We ran r2SCAN on Zn2Cu2Mg3P4 [P-3m1] (-0.8% uniaxial strain along [11-20]) and found that its strain averaged over the two transverse directions is 0.255 %.

When AuRuTi4 [P4/mmm] (+3.6% uniaxial strain along [001]) is calculated with r2SCAN, the strain averaged over the two transverse directions is -1.100 %.

When Pb3MgSe4 [R-3m] (-0.75% uniaxial strain along [1-100]) is calculated with r2SCAN, the strain averaged over the two transverse directions is 0.236 %.

We ran r2SCAN on CaNiN (calcium nickel nitride) [P4/mmm] (+1.6% uniaxial strain along [001]) and found that its strain averaged over the two transverse directions is -0.264 %.

We ran r2SCAN on ZrHf4Co [P4/mmm] (+2.4% uniaxial strain along [001]) and found that its strain averaged over the two transverse directions is -0.824 %.

We ran PBEsol on Ce2AsCl2I [P4mm] (+2% uniaxial strain along [001]) and found that its strain averaged over the two transverse directions is -0.544 %.

When CuCo2Hf4 [R-3m] (+1.2% uniaxial strain along [0001]) is calculated with r2SCAN, the strain averaged over the two transverse directions is -0.420 %.

When hexagonal SrNiO3 [P63/mmc] (+3% uniaxial strain along [1-100]) is calculated with HSE06, the strain averaged over the two transverse directions is -0.539 %.